Computed values

formula & symmetry & case & method & remark & result \\
\hline
amorphous Al2O3 & - & one Kr atom & r2SCAN+rVV10 & not checked against measurements; a learned potential made the glass & insertion energy at the most favorable site (from the gas phase, negative when bound, median across 5 cells) 1.66 eV; median of the minimum-energy-site solution energies of 5 cells (ZPVE included, free gas as reference, negative means bound) 1.68 eV \\
Pt$_3$Sb & No. 139 & after r2SCAN structural relaxation & HSE06 + Boltzmann transport with a constant mean free path & not checked against measurements & transverse orbital magnetoresistance Δρ/ρ at Bλ = 100 T nm (averaged over three axes) 1.0 %; transverse orbital magnetoresistance Δρ/ρ at Bλ = 1000 T nm (averaged over three axes) 49 %; ordinary (orbital) longitudinal magnetoresistance averaged over three axes at a field–mean-free-path product of 100 T nm 0.20 %; ordinary (orbital) longitudinal magnetoresistance averaged over three axes at a field–mean-free-path product of 1000 T nm 5.5 % \\
OH-terminated amorphous InGaZnO$_4$ (6.9 OH nm⁻²) & - & reaction [C4H9S]* + MoO2Cl2 → Cl* + [C4H9S]MoO2Cl at a full inhibitor layer of butanethiol (bound by BuSH + OH* → C4H9S* + H2O; 5.2 per nm²), less one molecule per cell,, 1.16 nm² surface unit cell & r2SCAN+rVV10 & an unconfirmed saddle; one patch of a glass that a learned potential made; the slab has a lower form & transition-state Bader charge of the reacting In atom 1.86 e; transition-state Bader charge of the reacting S atom -0.46 e; transition-state Bader charge of the reacting Mo atom 2.41 e; transition-state Bader charge of the reacting Cl atom -0.62 e \\
Si_1 on Al(111) & - & - & transition-state theory on PBEsol with r2SCAN+rVV10's prefactor & the same calculation in r2SCAN+rVV10 missed its lab check on barriers; only a scale, as the barrier is under 3 kT & hop frequency per pathway in the easiest direction at 25 °C 1.5e+12 s⁻¹; hop frequency per pathway in the easiest direction at 100 °C 1.8e+12 s⁻¹; hop frequency per pathway in the easiest direction at 250 °C 2.4e+12 s⁻¹; hop frequency per pathway in the easiest direction at 400 °C 2.8e+12 s⁻¹ \\
gaseous GeClI2 & - & name: chlorodiiodogermyl radical & ωB97X-D3(BJ) & - & zero-point vibrational energy (ZPVE) 0.076 eV \\
aqueous cleavage of the Si-O bond of SiF2-O in the ring SiF2O(SiH2O)3 (a cluster model of SiO2) by HF & - & 3 additional explicit water molecules, 1 M etchant, associative mechanism & ωB97M-V/C-PCM//B3LYP-D4 & this method missed its lab check & relative Gibbs energy of the pre-reactive complex (25 °C, separated reactants as zero) 28.9 kJ/mol; ΔG$_{TS1}$ referenced to the separate reactants (Si–F bond making and H transfer, T = 25 °C) 33.3 kJ/mol; Gibbs free energy at 25 °C of adduct intermediate Int1 referenced to the infinitely separated reactants 20.9 kJ/mol; ΔG(separated reactants → transition state 2) for forming the Si–O bond at 25 °C 59.0 kJ/mol; Gibbs free energy change from the separated reactants to the second intermediate, an adduct, at 25 °C 48.8 kJ/mol; Gibbs free energy of the third intermediate (adduct) relative to the separated reactants at 25 °C 35.8 kJ/mol \\
Cl–Hf pair (neutral atoms, isolated) & - & energy: CM frame, scattering: classical, potential: repulsive part, state: lowest found & scalar-relativistic r2SCAN & not checked against measurements & transport cross-section σ$_{tr}$ at E = 100 eV 4.14 Å²; transport cross-section σ$_{tr}$ at E = 300 eV 2.54 Å²; transport cross-section σ$_{tr}$ at E = 1000 eV 1.34 Å²; transport cross-section σ$_{tr}$ at E = 3000 eV 0.692 Å² \\
Sb-doped Cu Σ5 (210)[001] symmetric tilt grain boundary (fcc) & - & one impurity atom per 0.86 nm² & r²SCAN & not checked against measurements & free-surface segregation energy, ΔE$_{seg}$^FS, relative to substitutional solute in bulk Cu, for the lowest-energy site on either fracture surface (negative = segregation favored) -2.38 eV \\
gas-phase reaction WO2Cl2 + NH3 → WO2Cl(NH2) + HCl & - & - & CCSD(T)//PBE0-D3(BJ) & not checked against measurements; the barrier from the reactants' complex may be much higher & H$_{TS}$ − ΣH(separated reactants) at 298 K, one step 63.5 kJ/mol \\
formation of the loosely bound complex AlCl2(OH2)⁻ and a free Cl atom by DEA to AlCl3(OH2) in the gas phase & - & - & CCSD(T)//ωB97X-D3(BJ) & not checked against measurements & thermochemical onset at 0 K 3.30 eV \\
initially clean Mo(100) after adsorption of 10.1 F atoms per nm² & - & removal of one surface atom as MoF4(g), surface unit cell of 0.79 nm² & RPBE//r2SCAN+rVV10 & not checked against measurements; an upper bound; r2SCAN+rVV10's magnetism here may be an artefact & removal energy at the easiest site found, with any ligands taken from the surface 4.71 eV \\
SiH$_3$I adspecies on the Si termination of CoSi$_2$(111) & - & - & rev-vdW-DF2 & - & zero-point energy change on adsorption (ΔZPE) 0.02 eV; total net Bader charge summed over the adsorbate atoms 0.05 e; ΔΦ$_{ads}$ at an area of 1.12 nm² per adsorbate -0.37 eV; highest harmonic vibrational frequency of the adsorbate 2194 cm⁻¹ \\
the gas-phase dissociative electron attachment e⁻ + Ru(PhEt)(C4H6) → Ru(PhEt)⁻ + 1,3-C4H6 & - & PhEt: ethylbenzene, ligand: butadiene & B2GP-PLYP-D3(BJ)//ωB97X-D3(BJ) & not checked against measurements & thermochemical onset at 0 K 3.47 eV \\
non-crystalline In$_2$O$_3$ & - & O atom (bonded to 4 In; 3.17 Å from the defect) at an O vacancy holding two H (charge +2; as one H on metal and a hydroxyl; the missing O was bonded to 4 In; nearest metals In at 2.0 Å, In at 2.1 Å, In at 2.7 Å, In at 2.8 Å and In at 3.8 Å) & r²SCAN & such values missed their lab check; a learned potential made the glass & ¹⁷O quadrupolar coupling constant C_Q 1.73 MHz; EFG tensor asymmetry 0.22 \\
vacuum-separated ZrO$_2$ (112) slab containing 8 cation planes and constructed from the tetragonal structure (space group P42/nmc) & - & indexed with a = 3.6 Å, b = 3.6 Å, c = 5.2 Å, coverage of 3 NH$_3$ per 37 Å² on each surface & r2SCAN+rVV10 & not checked against measurements; it may have no barrier to the lower form; only metastable & cation-plane spacing d(1–2), numbered from the outermost plane, mean of top and bottom 1.608 Å; cation-plane spacing d(2–3), numbered from the outermost plane, mean of top and bottom 1.927 Å; cation-plane spacing d(3–4), numbered from the outermost plane, mean of top and bottom 1.776 Å; cation-plane spacing d(4–5), numbered from the outermost plane, mean of top and bottom 1.847 Å \\
reaction [MoF(OH)$_3$(H$_2$O)$_2$] + HF ⇌ [MoF$_2$(OH)$_2$(H$_2$O)$_2$] + H$_2$O in aqueous solution & - & - & r2SCAN-D4/SMD//B3LYP-D4 with no outer waters & not checked against measurements, and ωB97M-V/SMD's mean absolute error on binding constants is 8.1 log units & log K$_{eq}$ at 25 °C 7.9 \\
the aqueous equilibrium [In(H2O)6]³⁺ + C3H4N2 ⇌ [In(C3H4N2)(H2O)5]³⁺ + H2O & - & ligand, in any protonation state: imidazole & ωB97M-V/SMD//B3LYP-D4 with 12 explicit outer waters plus a DLPNO-CCSD(T) correction found without them & the same calculation in ωB97M-V/SMD missed its lab check; the method's mean absolute error on like measurements is 2.3 log units & base-10 logarithm of the binding constant K at 25 °C 6.7 \\
otherwise clean Si(001)-2×1, strained by +1.5% in its plane & - & reaction SiH2Cl* → SiH2* + Cl* (decomposition of an adsorbed fragment; the group's Cl moves to a surface Si atom that is three or more bonds from its site, and its Si atom bonds to a surface Si atom that is two bonds from its site) at the two atoms of one dimer (Si-SiH2Cl and Si-Cl), 2.44 nm² cell & rev-vdW-DF2//r2SCAN+rVV10 & not checked against measurements; a bare dimer is flat rather than buckled in some state; on this stretched face a flat dimer may be lower & best-site reaction energy to the product, among the sites sampled -0.79 eV \\
cyclo[C(CH3)(SiH)CHCHCHCH] adsorbed on Si-terminated HfSi(210) (axes b < c < a) & - & - & optB88-vdW//rev-vdW-DF2 & the same calculation in rev-vdW-DF2 missed its lab check & energy of formation from CH$_4$(g), SiH$_4$(g) and H$_2$(g) 5.24 eV \\
the aqueous cleavage of the Si-N bond of SiF3-N(SiH3)2 (a cluster model of silicon nitride) by water & - & 3 further explicit waters, in pure water, associative path & r2SCAN-D4/SMD//B3LYP-D4 & this method missed its lab check; ωB97M-V's Si-N barriers are far below those from measured etch rates & effective activation Gibbs energy at 25 °C (maximum rise above the lowest preceding minimum, reactants included) 33.0 kJ/mol; decadic logarithm of the Eyring–Polanyi rate per bond in s⁻¹ at 25 °C in neat water 7.0 \\
an O vacancy with added F near the interface of amorphous Al2O3 on bixbyite In2O3(001) & - & 5.2 Å into the amorphous Al2O3 from interface 1 & HISS & one site in one model; shallow levels aren't counted; includes a wider rearrangement of the stack & charge state stable throughout the bixbyite In$_2$O$_3$ bandgap 1 e \\
rock salt GaN with Ca on 16.7% of the cation sites and Ta on 8.33% of the cation sites & - & stress-free, one quasi-random Ga36Ca8Ta4N48 cell & LDA & not checked against measurements & cell length a 4.389 Å \\
gas-phase dissociative electron attachment e⁻ + MeSH → SMe + H⁻ & - & parent molecule: methanethiol & PBE0-D3(BJ)//ωB97X-D3(BJ) & not checked against measurements & thermochemical onset at 0 K 2.96 eV \\
solid In2(tmeda)(Me)6 & - & hypothetical molecular crystal built by substitution into the Ga analogue's structure, P21/c, 2 f.u. per primitive cell & PBE0-D4//rev-vdW-DF2 & the same calculation in rev-vdW-DF2 missed its lab check on differences between like compounds; melting and decomposition are ignored; this method overstates metal-organics' vapor pressures, on average over tenfold; the real compound may be bridged, and far less volatile; a very soft mode may overstate the entropy and pressure & log10 of the vapor pressure in Pa at 25 °C 1.3; log10 of the vapor pressure in Pa at 75 °C 3.9; log10 of the vapor pressure in Pa at 125 °C 5.8; equilibrium sublimation temperature at p = 1 Torr 312 K \\